| Compound | System | Functional | Remark | Result |
|---|---|---|---|---|
| reaction Cu(hfac)* → Cu* + hfac* on Al/Cu-terminated θ-CuAl2(101) | hfac: hexafluoroacetylacetonate | rev-vdW-DF2 | this method missed its lab check; the saddle has no imaginary mode on a rigid slab; the surface itself rearranges; the barrier may be far too high, as the path may not begin at the reactant's lowest pose | activation barrier relative to the adsorbed reactant 0.52 eV |
| the reaction Ru(EtCp)(dmpd)* → Ru(cyclo[C(CH2CH3)CCHCHCH])(dmpd)* + H* on Ru(10-15) precovered with 1.2 (EtCp) per nm² | 1.69 nm² cell, dmpd: 2,4-dimethylpentadienyl | rev-vdW-DF2 | this method missed its lab check on clean surfaces' barriers | activation barrier relative to the adsorbed reactant 1.08 eV; transition-state energy referenced to the vapor-phase reactant -2.69 eV |
| surface Mo–N(CH3)2 bond scission, Mo(N(CH3)2)4* → Mo(N(CH3)2)3* + N(CH3)2*, on Mo(321) with 7.2 preadsorbed C per nm² | supercell area of 1.67 nm² | rev-vdW-DF2 | this method missed its lab check on clean surfaces' barriers; the surface itself rearranges; an adsorbed state may be short-lived | activation barrier relative to the adsorbed reactant 0.14 eV |
| the reaction Pt(C2H4)F5* → PtF5* + C2H4* on Pt(111) | - | RPBE//rev-vdW-DF2 | - | activation barrier relative to the adsorbed reactant 1.37 eV |
| CH3CH(CH3)OH* → CH3C(CH3)OH* + H* on Ir(111) with 2.5 nm⁻² of preadsorbed N,N'-dimethylacetamidinate | 1.61 nm² cell, Me-amd: N,N'-dimethylacetamidinate | r2SCAN+rVV10//rev-vdW-DF2 | the same calculation in rev-vdW-DF2 missed its lab check on clean surfaces' barriers | activation barrier relative to the adsorbed reactant 0.90 eV |
| elementary step cyclo[CH(SiI3)CHCHCHCH]* → (Cp)* + SiI3* on Mo/Si-terminated (110) tetragonal MoSi2 | - | r2SCAN+rVV10//rev-vdW-DF2 | the same calculation in rev-vdW-DF2 missed its lab check; the path may rise further; only an estimate, as no saddle converged | activation barrier relative to the adsorbed reactant 0.22 eV; transition-state energy referenced to the vapor-phase reactant -2.68 eV |
| the reaction CH2CH(CH2)O* → CH2CH(CH)O* + H* on Rh(100) | - | rev-vdW-DF2 | this method missed its lab check | activation barrier relative to the adsorbed reactant 0.67 eV |
| reaction TiCpCl2* → TiCpCl* + Cl* on Si/Ti-terminated Ti5Si3(0001) | - | optB88-vdW//rev-vdW-DF2 | the same calculation in rev-vdW-DF2 missed its lab check; the program warned about an electronic state; an adsorbate's ring lies on the surface, and has nearly left its metal | activation barrier relative to the adsorbed reactant 0.37 eV |
| reaction HfHCp(NH)* → HfH(NH)* + (Cp)* on Hf/N-terminated HfN(100) | - | r2SCAN+rVV10//rev-vdW-DF2 | the same calculation in rev-vdW-DF2 missed its lab check; the saddle has no imaginary mode on a rigid slab; a much lower path may exist; DFT didn't follow the whole path | activation barrier relative to the adsorbed reactant 1.64 eV |
| SiH2Cl2* dissociating to SiHCl2* + H* on Ni/Si-terminated NiSi(111) at 0.6 iPr-dad/nm² | 1.54 nm² cell, iPr-dad: 1,4-diisopropyl-1,4-diazabutadiene | rev-vdW-DF2 | this method missed its lab check on clean surfaces' barriers | activation barrier relative to the adsorbed reactant 0.32 eV; reverse barrier height, E_b,rev, from products at infinite separation on the surface 1.68 eV; transition-state energy referenced to the vapor-phase reactant -0.15 eV |
| reaction RhCl(CO)2* → RhCl(CO)* + CO* on Si-terminated MnP-type RhSi(011) (axes b < a < c) precovered with 12.6 H per nm² | supercell area of 1.58 nm² | optB88-vdW//rev-vdW-DF2 | the same calculation in rev-vdW-DF2 missed its lab check on clean surfaces' barriers; the layer rearranges into a higher form than its reference, and a lower one may exist; it may split as it lands; the barrier may be too high, as the path starts above the reactants' lowest state; the saddle has no imaginary mode on a rigid slab | activation barrier relative to the adsorbed reactant 1.38 eV |
| Mo(NH3)Br3* dissociation to MoBr3* + NH3* on β-Mo2N(001) (Mo/N termination) | - | optB88-vdW//rev-vdW-DF2 | the same calculation in rev-vdW-DF2 missed its lab check; the barrier may be far too high, as the path may not begin at the reactant's lowest pose; a reactant or product has no intact minimum; further bonds break past the saddle | activation barrier relative to the adsorbed reactant 0.53 eV |
| dissociation of adsorbed CH3N into adsorbed CH3 and N on the Al/Ru-terminated RuAl(110) surface | - | optB88-vdW//rev-vdW-DF2 | the same calculation in rev-vdW-DF2 missed its lab check | activation barrier relative to the adsorbed reactant 1.53 eV |
| the reaction RhCl(CO)2* → Rh(CO)2* + Cl* on Al/Rh-terminated RhAl(110) precovered with 15.8 Rh per nm² | 1.01 nm² cell | rev-vdW-DF2 | this method missed its lab check on clean surfaces' barriers; the surface itself rearranges | activation barrier relative to the adsorbed reactant 0.04 eV |
| elementary step Si3H8* → SiH3SiH2SiH2* + H* on CoSi(100) (Co/Si termination, Cl precoverage 8.5 nm⁻²) | supercell area of 1.17 nm² | RPBE//rev-vdW-DF2 | the surface itself rearranges; it may split as it lands; the layer rearranges into a higher form than its reference, and a lower one may exist; the reactant is unbound in this method, so this means little | activation barrier relative to the adsorbed reactant 1.85 eV |
| the reaction SiH4* → SiH3* + H* on Si-terminated tetragonal WSi2(112) precovered with 8.0 Cl per nm² | 1.24 nm² cell | RPBE//rev-vdW-DF2 | the surface itself rearranges; the layer rearranges into a lower form than its reference; the layer has a lower arrangement that the search missed; counts from the reactant's rearranged layer; may include a further rebuilding of the surface; the reactant is unbound in this method, so this means little | activation barrier relative to the adsorbed reactant 2.19 eV |
| reaction Sc(MeCp)3* → Sc(cyclo[C(CH2)CHCHCHCH])(MeCp)2* + H* on Al/Sc-terminated Al3Sc(111) precovered with 3.4 C2H5 per nm² | supercell area of 2.03 nm² | rev-vdW-DF2 | this method missed its lab check on clean surfaces' barriers; the surface itself rearranges; the layer rearranges into a higher form than its reference, and a lower one may exist | activation barrier relative to the adsorbed reactant 1.02 eV; transition-state energy relative to that on the clean surface, both referenced to the gas phase 0.69 eV |
| Ti(CH3CH(CH3)O)4(ads) → Ti(CH3CH(CH3)O)3(ads) + CH3CH(CH3)O(ads) on C54-TiSi2(111) (Si termination) precovered with 7.7 Cl atoms per nm² | supercell area of 1.82 nm² | rev-vdW-DF2 | this method missed its lab check on clean surfaces' barriers; the surface itself rearranges; an adsorbed state may be short-lived; the layer rearranges into a higher form than its reference, and a lower one may exist; may include a further rebuilding of the surface | activation barrier relative to the adsorbed reactant 0.83 eV |
| reaction Al(N(CH3)2)(C2H5)2* → Al(N(CH3)2)(C2H5)* + C2H5* on Al-terminated D023-ZrAl3(110) | - | r2SCAN+rVV10//rev-vdW-DF2 | the same calculation in rev-vdW-DF2 missed its lab check | activation barrier relative to the adsorbed reactant 0.25 eV; transition-state energy referenced to the vapor-phase reactant -2.11 eV |
| reaction SiF2N(CH3)2* → SiFN(CH3)2* + F* on Si-terminated ZrSi2(021) (axes c < a < b) | - | r2SCAN+rVV10//rev-vdW-DF2 | the same calculation in rev-vdW-DF2 missed its lab check | activation barrier relative to the adsorbed reactant 1.32 eV |
| elementary step CCHCHCHCHC_ad → 2 CHCHC_ad on Si-terminated Mo5Si3(110) | - | optB88-vdW//rev-vdW-DF2 | the same calculation in rev-vdW-DF2 missed its lab check | activation barrier relative to the adsorbed reactant 1.61 eV |
| dissociation of adsorbed CH2CHNH2 into CHCHNH2* and H* on Al-terminated NiAl(100) | - | RPBE//rev-vdW-DF2 | - | activation barrier relative to the adsorbed reactant 1.42 eV; transition-state energy referenced to the vapor-phase reactant -0.32 eV |
| reaction SiH2Cl2* → SiHCl2* + H* on Si-terminated PtSi(011) (axes b < a < c) precovered with 3.8 CH2CHCH2 per nm² | supercell area of 1.58 nm² | RPBE//rev-vdW-DF2 | the reactant is unbound in this method, so this means little | activation barrier relative to the adsorbed reactant 1.26 eV |
| cleavage of CHNH2* into CNH2* and H* on Al/Cu-terminated η2-CuAl(001) (setting with b shortest and a longest) | - | r2SCAN+rVV10//rev-vdW-DF2 | the same calculation in rev-vdW-DF2 missed its lab check | activation barrier relative to the adsorbed reactant 1.63 eV |